Computed values

| crystal | space group | system | theory | remark | energy gain on moving from the preferred terrace site to the preferred step site (positive if more stable at the step) [eV] | change in step formation energy per unit length when In moves from a terrace site to a step site [meV/Å] | log10 of the step-to-terrace site occupancy ratio (most stable site of each, dilute Boltzmann estimate at 25 °C) | log10 of the step-to-terrace site occupancy ratio (most stable site of each, dilute Boltzmann estimate at 200 °C) | log10 of the step-to-terrace site occupancy ratio (most stable site of each, dilute Boltzmann estimate at 400 °C) |
|---|---|---|---|---|---|---|---|---|---|
| Cu | #225 | solute element In at the (100)-oriented free surface, non-reconstructed (9 1̄ 1) slab, steps ∥ [011], 11.4 Å terraces, 7.6 Å of step per In atom | RPBE on rescaled PBEsol geometries | not checked against measurements; the binding is too near zero to tell its sign | 0.05 | -7 | 0.9 | 0.6 | 0.4 |